Computed values

Sr₂SnNbO₆ (No. 123) was studied in PBE, where its elastic constant C33 equals 216.2 GPa and its elastic constant C44 equals 57.51 GPa.